Task: estimate the rev-vdW-DF2//r2SCAN+rVV10 result for the reaction Mo(cht)(CO)3 → Mo(cht)(CO)2* + CO (Mo(cht)(CO)3 = tricarbonyl(cycloheptatriene)molybdenum) on amorphous SiO₂ surface with an OH density of 4.1 nm⁻² (1.45 nm² cell) (remark: not checked against measurements; one patch of a glass that a learned potential made; the slab has a lower form).
Answer: reaction energy to the adsorbed products, relative to the separated reactants 0.72 eV, overall energy change of reaction from isolated reactants to isolated products 0.84 eV and by-product desorption energy 0.12 eV

Q: What does RPBE give for CH₂ on Ir(111) bearing a (2×2) quarter layer of O at fcc sites (coverage 0.98 per nm², reacted: split into CH (on Ir and O) and H (on Ir), 1 C-H bond opened) (remark: not checked against measurements; other products may be lower)?
A: The E_ads for reactive adsorption from the gas phase (negative if exothermic) is -4.20 eV.

Task: estimate the PBEsol + Landauer transport result for Si at the Σ3 (111)[11̄0] STGB in bcc Mo (substituting for Mo, 5.82 solute atoms per nm²) (remark: the same calculation in r2SCAN missed its lab check on pure metals' clean boundaries).
Answer: increase in resistance-area product over the clean boundary 0.617 fΩ m², Sharvin-corrected specific resistance 1.39 fΩ m², electron reflection coefficient R (mean) 63.4 % and G/A (Landauer) 0.4573 ×10¹⁵ S/m²

Q: What does DFT-r2SCAN give for Ga on Hf's site in HfZrO4 (space group Pc) (polar orthorhombic phase, Hf and Zr in alternate (001) planes, charge -1) (remark: such values missed their lab check, which had only other elements)?
A: The defect-induced change in the 3d binding energy of one zirconium atom 3.3 Å from the center of the defect (initial-state model, relative to the perfect crystal) is -0.21 eV, the mean initial-state Zr 3d binding energy shift of 2 atoms at 3.4 Å from the defect centre, relative to the pristine crystal is -0.17 eV, the mean initial-state Zr 3d binding energy shift of 2 atoms at 3.6 Å from the defect centre, relative to the pristine crystal is -0.22 eV and the defect-induced change in the 3d binding energy of one zirconium atom 4.1 Å from the center of the defect (initial-state model, relative to the perfect crystal) is -0.32 eV.

Task: estimate the PBE0-D3(BJ) result for the gas-phase reaction GaH2I → GaH2 + I.
Answer: reactant Ga-I distance to the leaving group 2.487 Å, total Mayer-Wiberg bond order to the leaving ligand 1.17, relaxed bond stiffness (inverse compliance) of the bond being cleaved 162 N/m, net charge on the dissociating ligand in the undissociated reactant from Bader analysis -0.46 e and electronic bond dissociation energy without fragment relaxation 357 kJ/mol

Task: estimate the r2SCAN+rVV10 result for vanadium on B's site in free-standing monolayer h-BN (remark: the conduction band edge is a weakly bound state; such values missed their lab check).
Answer: donor level (1+/0) below E_c 4.48 eV and acceptor level (0/1-) below E_c 1.46 eV

Q: What does transition-state theory on ωB97M-V//r2SCAN+rVV10 give for the etch step (*Si)2(*SiH)Si(OH) + HCl(g) → (*Si)2SiCl(OH) + *SiH2 (HCl breaking the Si-Si dimer bond) on Si(100)-(2×1), with one OH and one H on each dimer, and every OH on the same side of the row (1.18 nm² cell) (remark: r2SCAN+rVV10 missed its lab check on barriers)?
A: The log10 of the reaction rate per free site (s⁻¹) from the gas at 1 Torr and 25 °C is -10.3, the log10 of the reaction rate per free site (s⁻¹) from the gas at 1 Torr and 250 °C is -4.8, the log10 of the reaction rate per free site (s⁻¹) from the gas at 1 Torr and 600 °C is -1.8, the common logarithm of the elementary-step rate constant in s⁻¹ at 25 °C, referenced to the adsorbed state is -6.9, the common logarithm of the elementary-step rate constant in s⁻¹ at 250 °C, referenced to the adsorbed state is 1.5 and the common logarithm of the elementary-step rate constant in s⁻¹ at 600 °C, referenced to the adsorbed state is 6.0.

Task: estimate the ωB97M-V/C-PCM//B3LYP-D4 with no outer waters and a literature proton hydration energy result for the aqueous half-reaction [Co(HO2)(H2O2)(O2)(H2O)3] + e⁻ ⇌ [Co(HO2)3(H2O)3]⁻ (ligand, in any protonation state: peroxide) (remark: the same calculation in ωB97M-V/SMD missed its lab check; a ligand is largely a radical, so the oxidation state is only formal).
Answer: standard electrode potential vs SHE 0.18 V

Q: What does HSE06-D3//r2SCAN+rVV10 give for atomic F adsorbed on Ge(110), with one H on each top Ge atom (coverage 0.74 per nm²) (remark: not checked against measurements; at best metastable, as a reacted form is lower in r2SCAN+rVV10; a bond of the surface opens)?
A: The adsorption energy, defined as E(adsorbate/surface) − E(surface) − E(free adsorbate) is -2.62 eV and the energy of adsorption from half an isolated F₂ molecule is -1.85 eV.

Q: What does r2SCAN-D4//ωB97X-D3(BJ) give for gaseous PbI2 (name: lead diiodide) (remark: not checked against measurements)?
A: The IE_v is 8.70 eV, the AIE (cation rearranges) is 8.53 eV and the adiabatic EA is 1.99 eV.

Task: estimate the harmonic transition-state theory on r2SCAN+rVV10//rev-vdW-DF2 result for the reaction CH3CHCH* → CH3CCH* + H* on Al-terminated γ-TiAl(110) (remark: the same calculation in rev-vdW-DF2 missed its lab check on barriers; the saddle is mainly another motion than the bond's breaking; the slab's lower magnetic state isn't used).
Answer: decadic logarithm of the forward rate coefficient in s⁻¹ at 200 °C 7.8, decadic logarithm of the forward rate coefficient in s⁻¹ at 300 °C 8.7, decadic logarithm of the forward rate coefficient in s⁻¹ at 400 °C 9.3 and lg(k_rev/s⁻¹) at 300 °C, site-normalised, unit coverages 1.7

Task: estimate the unimolecular rate theory on r2SCAN-D4//PBE0-D3(BJ) result for gaseous Cu(hfac)2 (10 Pa in 100 Pa of N2, hfac: hexafluoroacetylacetonate) (remark: the same calculation in ωB97M-V missed its lab check on main-group rates).
Answer: upper bound on the total one-step unimolecular decomposition rate constant, as log10(k/s⁻¹), at 100 °C -16.4, upper bound on the total one-step unimolecular decomposition rate constant, as log10(k/s⁻¹), at 200 °C -9.9, upper bound on the total one-step unimolecular decomposition rate constant, as log10(k/s⁻¹), at 300 °C -5.6, upper bound on the total one-step unimolecular decomposition rate constant, as log10(k/s⁻¹), at 400 °C -2.3 and lower bound on the temperature at which the total one-step unimolecular decomposition rate reaches 0.01 s⁻¹ 410 °C

Task: estimate the PBE0-D3(BJ)/SMD//B3LYP-D4 with no outer waters result for the aqueous conversion of [Mn(NH3)5(H2O)]²⁺ (octahedral, sextet) to [Mn(NH3)5]²⁺ (trigonal bipyramidal, sextet) (balanced by liquid water) (remark: not checked against measurements).
Answer: standard ΔG at 25 °C 4.4 kJ/mol

Task: estimate the HSE06 on r2SCAN+rVV10 geometries result for monoclinic (P21/c) HfO₂ with La on 12.5% and Ge on 6.25% of cation sites and compensating vacancies on 3.12% of O sites (stress-free, one quasi-random Hf26La4Ge2O62 cell) (remark: not checked against measurements; the polar phase is strongly distorted; the monoclinic phase is strongly distorted).
Answer: highest occupied state relative to that of the ferroelectric Pca2_1 phase (anion alignment) -0.03 eV and ΔE_CBM vs polar Pca21 phase (anion alignment) -0.35 eV

Q: What does harmonic transition-state theory on rev-vdW-DF2 give for the reaction Mo((CH3)3CNH)((CH3)3CN)(NH)* → Mo((CH3)3CNH2)((CH3)3CN)N* on Mo/N-terminated β-Mo2N(001) (remark: this method missed its lab check on barriers)?
A: The decadic logarithm of the forward rate coefficient in s⁻¹ at 200 °C is -7.5, the decadic logarithm of the forward rate coefficient in s⁻¹ at 300 °C is -3.9, the decadic logarithm of the forward rate coefficient in s⁻¹ at 400 °C is -1.4 and the log10(k_−1/s⁻¹), reverse step, T = 300 °C is 2.0.

Q: What does LAK give for Cu2TiAl (space group Fm-3m) (remark: not checked against measurements)?
A: The ballistic conductance per unit area across the (001) plane is 0.599 ×10¹⁵ S/m², the ballistic conductance per unit area across the (110) plane is 0.642 ×10¹⁵ S/m², the ballistic conductance per unit area across the (111) plane is 0.687 ×10¹⁵ S/m² and the ballistic conductance per area, mean over all planes is 0.650 ×10¹⁵ S/m².

Q: What does HSE06 on r2SCAN geometries give for an O atom (bonded to 4 Zn; 3.61 Å from the defect) at interstitial H (charge +1; as a hydroxyl; nearest metals Zn at 2.5 Å, Zn at 2.5 Å, Zn at 2.5 Å, Zn at 2.6 Å and Zn at 2.7 Å) in amorphous In-Zn-O with In:Zn = 1:3 (remark: such values missed their lab check; a learned potential made the glass)?
A: The electric quadrupole coupling constant C_Q of the O-17 nucleus is 3.81 MHz.

Task: estimate the ωB97M(2)//PBE0-D3(BJ) result for the gas-phase reaction CHCCHCHCCH → CHCCHCCCH + H.
Answer: ΔH_rxn at 298 K 436.6 kJ/mol

Task: estimate the r2SCAN+rVV10 result for the etch step *Al + *NH + HCl(g) + H2O(g) → *Al-Cl + *NH-H + H2O(g) (HCl splitting its H-Cl bond over Al and NH, with H2O as the proton's relay) on AlN(101̄0) with all outermost Al and N atoms singly capped by F and H respectively (0.93 nm² cell) (remark: not checked against measurements).
Answer: intrinsic activation barrier (referenced to the adsorbed reactants) 2.18 eV, relative TS energy (separated reactants = 0) 1.04 eV and reverse barrier from the adsorbed products 0.14 eV

Task: estimate the DFT-r2SCAN result for a Zn atom (bonded to 4 O; 3.57 Å from the defect) at an O vacancy holding one H (charge +1; as H on metal; the missing O was bonded to 2 Ga and 2 Zn; nearest metals Zn at 1.6 Å, Zn at 1.9 Å, Ga at 3.1 Å, Zn at 3.1 Å and Ga at 3.2 Å) in amorphous Ga-Zn-O with Ga:Zn = 1:1 (remark: not checked against measurements; a learned potential made the glass; includes a lasting rearrangement of the glass; without the cell's charged background, about 0.2 eV higher per unit of positive charge; with the core hole its sign may differ).
Answer: initial-state Zn 1s core-level binding energy shift relative to the Zn average in the defect-free film -0.74 eV and initial-state Zn 1s core-level binding energy shift relative to the same atom in the defect-free structure -0.01 eV

Task: estimate the ωB97M-V//r2SCAN+rVV10 result for the reaction C2H5S* + H* → EtSH at a full inhibitor layer of ethanethiol (bound by EtSH + OH* → C2H5S* + H2O; 3.3 per nm²) on amorphous HfO₂ surface with an OH density of 6.7 nm⁻² (1.19 nm² cell) (remark: r2SCAN+rVV10 missed its lab check on layers' densities and losses; one patch of a glass that a learned potential made; the reference surface relaxed to a lower form).
Answer: activation energy 0.94 eV, ΔE_rxn to the adsorbed products 0.89 eV, energy of reaction to the separated products 2.44 eV and by-product desorption energy 1.54 eV

Q: What does LAK on r2SCAN geometries give for an In atom (neighbours O at 2.06, 2.09, 2.18, 2.20 and 2.23 Å; nearest metal Zn at 2.95 Å; 6.76 Å from the defect) at an O vacancy holding one H (charge 0; as H on metal; the missing O was bonded to 1 In, 1 Ga and 1 Zn; nearest metals In at 1.7 Å, Zn at 2.2 Å, Zn at 3.2 Å, In at 3.4 Å and Ga at 3.4 Å) in low-density amorphous structure of InGaZnO₄ at 4.75 grams per cubic centimetre (remark: not checked against measurements; a learned potential made the glass; the isotropic part lacks core polarization; this form is never the stable one in HSE06)?
A: The A_iso(¹¹⁵In) is 26.7 MHz, the principal value of A(¹¹⁵In) with the smallest magnitude is 26.5 MHz, the A_mid(¹¹⁵In) (hyperfine principal value of intermediate magnitude) is 26.5 MHz and the A_max(¹¹⁵In) (hyperfine principal value of largest magnitude) is 27.0 MHz.

Q: What does DFT-r2SCAN give for cleavage along a (111) plane doped with Fe at Cu sites in copper (space group Fm3̄m, #225) (4.52 Fe per nm² or 1 per 4 primitive cells of the plane, neutral cell, cut between atomic planes 2.06 Å apart, with Fe in the crystal before cleaving)?
A: The net Bader charge of iron is 0.40 e, the nearest Fe–Cu separation is 2.527 Å, the local magnetic moment on Fe is 2.92 μ_B and the expansion perpendicular to the sheet is 0.04 Å.

Q: What does HSE06 on r2SCAN geometries give for an O atom (of a hydroxyl; neighbours Ga at 1.89 Å (which has 4 O), Zn at 2.16 Å (3 O), In at 2.50 Å (6 O); H at 0.966 Å; 0.97 Å from the defect) at interstitial H (charge -1; as a hydroxyl; nearest metals Ga at 2.5 Å, Zn at 2.8 Å, In at 2.9 Å, Ga at 3.0 Å and Zn at 3.3 Å) in amorphous In-Ga-Zn-O (In:Ga:Zn = 1:1:2) (remark: such values missed their lab check; a learned potential made the glass; metals trap two of the electrons, and in HSE06 such forms are almost never as stable as charge +1; includes a lasting rearrangement of the glass)?
A: The electric quadrupole coupling constant C_Q of the O-17 nucleus is -6.64 MHz and the η (EFG) is 0.83.